Simulation summary

- F at the symmetric (10-13)[1-210] tilt GB in Ru (hcp), occupying Ru lattice sites, 4.5 solutes per nm²: r²SCAN minimum F-Ru distance 2.08 Å, net atomic charge of the F solute from Bader analysis -0.69 e, GB expansion along the plane normal, referenced to the clean GB -0.08 Å